{"formula": "trimolybdenum silicide (Mo₃Si)", "sg": "Pm3̄n", "case": "C interstitial defect (Cᵢ), CH₄ and H₂ partial pressures of 1 bar each, compound formation neglected", "xc": "PBEsol on rescaled r2SCAN geometries", "remark": "not checked against measurements", "log10 of the carbon solubility (atoms per host atom) at 100 °C": -54.7, "log10 of the carbon solubility (atoms per host atom) at 400 °C": -27.6, "log10 of the carbon solubility (atoms per host atom) at 800 °C": -14.9}